Simulation summary

compound  case  theory  remark  result
one Au atom on free-standing monolayer h-BN with a single N vacancy  where it lands from above, in a periodic sheet of 71 atoms  HSE06+rVV10 on r2SCAN+rVV10 geometries  -  ε_HOMO relative to E_vac on the atom's side -4.87 eV; energy of the lowest unoccupied state referenced to the atom-side vacuum level -1.94 eV
the reaction SiH3CH2CHCH2* → CH2CHCH2* + SiH3* on Si-terminated IrSi(011) (axes b < a < c)  -  rev-vdW-DF2  this method missed its lab check; it probably has a faster way to split  TS energy vs. gas-phase reactant 0.06 eV
pristine am-InGaZnO4 surface  C atom (in CH3; bonded to 3 H, and to O of the surface) of reacted AlMe2Cl (split into CH3AlCl (on O) and CH3 (on O)), surface coverage 0.86 nm⁻²  r2SCAN+rVV10  one small patch, and a learned potential made the glass; other products may be lower  C–H bond length 1.09 angstrom; r(C_ads–O_surf) 1.43 angstrom; Δz above the uppermost heavy atom of the adsorbate-free surface 1.4 angstrom
the reaction MoH2Cp2* + O* → MoH2(cyclo[CCHCHCHCH])(Cp)* + OH* on Mo(110)  -  rev-vdW-DF2  this method puts whole depositions too far uphill  reaction energy for separately adsorbed reactants and products -1.26 eV